Calculated properties

Hf₂CN (11-20) [#166], 4.8 Å film
functional: PET-OMat-S (machine-learned potential)
γ_surf: 3.2 J m-2

C40 vanadium disilicide (0001) [#181], 12.6 Å film
functional: PBEsol
γ_surf: 2.4 J m-2

Ir₂SbAsS₂ (001) [#4], 5.9 Å film
functional: PBE
remark: doubtful: it includes the strain energy of another functional's geometry
γ_surf: 1.0 J m-2

B2 nickel monoaluminide (110), 10.1 Å film
functional: PW91
remark: doubtful: it includes the strain energy of another functional's geometry
γ_surf: 1.5 J m-2

hcp yttrium (10-10) [#194], 6.2 Å film
functional: r2SCAN
remark: doubtful: it includes the strain energy of another functional's geometry
γ_surf: 1.0 J m-2

cesium lead bromide (100) [#140], 4.1 Å film
functional: PET-OMAD-S (machine-learned potential)
γ_surf: 0.2 J m-2

hessite (silver telluride), (001) slab, 11.6 Å film
functional: PBE
γ_surf: 0.3 J m-2

L11 NiCu (11-20), 7.4 Å film
functional: PBE
remark: doubtful: it includes the strain energy of another functional's geometry
γ_surf: 2.0 J m-2

InAlN2 [P3m1], (11-20) surface, 4.9 Å film
functional: PET-OMAD-S (machine-learned potential)
γ_surf: 1.6 J m-2

titanium tungsten tantalum carbide (TiWTaC₃) [#156], (11-20) slab, 9.2 Å film
functional: r2SCAN
remark: doubtful: it includes the strain energy of another functional's geometry
γ_surf: 3.1 J m-2

Pd-Ni compound Pd₂Ni₅ [#12], (100) slab, 12.0 Å film
functional: LDA
remark: doubtful: it includes the strain energy of another functional's geometry
γ_surf: 3.0 J m-2

In2GaSb3 [I-4m2], (100) surface, 9.2 Å film
functional: r2SCAN
remark: doubtful: it includes the strain energy of another functional's geometry
γ_surf: 0.5 J m-2

NiAs-type SnCu (10-10), 10.7 Å film
functional: PET-OMat-S (machine-learned potential)
γ_surf: 0.7 J m-2

ordered Sc₀.₈Al₀.₂N (110) [#139], 4.4 Å film
functional: SevenNet-0 (machine-learned potential)
γ_surf: 1.0 J m-2

monoclinic hafnium oxide (010) [#14], 7.8 Å film
functional: AM05
remark: doubtful: it includes the strain energy of another functional's geometry
γ_surf: 2.6 J m-2

ordered TiSi₁.₅Ge₀.₅ (100) [#5], 6.4 Å film
functional: PBE
γ_surf: 1.7 J m-2

TiGeSi (001) [#15], 6.5 Å film
functional: PBEsol
γ_surf: 1.9 J m-2

TaNbAsP [Imm2], (010) surface, 5.1 Å film
functional: PBE
remark: doubtful: it includes the strain energy of another functional's geometry
γ_surf: 2.6 J m-2

Ga₂Ge₂O₇ (001) [#15], 13.9 Å film
functional: PW91
remark: doubtful: it includes the strain energy of another functional's geometry
γ_surf: 1.0 J m-2

cobalt nickel silicide (CoNi₂Si₆) [#164], (10-10) slab, 9.9 Å film
functional: PBE
γ_surf: 1.5 J m-2

calcium manganese silicide (CaMnSi) [#129], (100) slab, 5.8 Å film
functional: PBE
remark: doubtful: it includes the strain energy of another functional's geometry
γ_surf: 1.3 J m-2

MoSi2-type Hf₂Cu (001) [#139], 16.8 Å film
functional: r2SCAN
remark: doubtful: it includes the strain energy of another functional's geometry
γ_surf: 2.8 J m-2

chalcopyrite CuInSe2 [I-42d], (110) surface, 4.1 Å film
functional: PBEsol
γ_surf: 0.4 J m-2

Ni2Ge [P63/mmc], (10-10) surface, 10.3 Å film
functional: LDA
remark: doubtful: it includes the strain energy of another functional's geometry
γ_surf: 2.1 J m-2

gallium aluminum antimonide (Ga₂AlSb₃) [#119], (100) slab, 4.4 Å film
functional: PET-OMAD-S+D3(BJ) (machine-learned potential)
γ_surf: 0.7 J m-2

YAlO3 [R-3c], (11-20) surface, 10.6 Å film
functional: PBE
γ_surf: 1.2 J m-2

SrAgSF (100) [#129], 6.1 Å film
functional: PET-OMat-S (machine-learned potential)
γ_surf: 0.7 J m-2

NaBH4 [P42/nmc], (001) surface, 14.5 Å film
functional: LDA
remark: doubtful: it includes the strain energy of another functional's geometry
γ_surf: 0.3 J m-2

cuprite-type silver oxide (111), 8.2 Å film
functional: r2SCAN
remark: doubtful: it includes the strain energy of another functional's geometry
γ_surf: 0.6 J m-2

TiTaCN (11-20) [#160], 6.1 Å film
functional: r2SCAN
γ_surf: 3.2 J m-2

TiMoN2 [P-6m2], (11-20) surface, 5.7 Å film
functional: PET-OMAD-S (machine-learned potential)
γ_surf: 2.8 J m-2

yttrium rhenium aluminum antimonide (Y₂Re₂AlSb) [#38], (010) slab, 4.2 Å film
functional: PBE
remark: doubtful: it includes the strain energy of another functional's geometry
γ_surf: 1.5 J m-2